DFT results

amorphous InGaZnO4 of low density (4.75 g/cm³), In atom (bonded to 5 O; 2.86 Å from the defect) at an O vacancy (charge +2; the missing O was bonded to 1 In, 1 Ga and 2 Zn; nearest metals Zn at 2.0 Å, Ga at 2.1 Å, Zn at 2.1 Å, In at 2.9 Å and Zn at 3.1 Å) by HSE06 on r²SCAN geometries (remark: such values missed their lab check, which had only other elements; a learned potential made the glass) -> C_Q (e²qQ/h) of ¹¹⁵In -318 MHz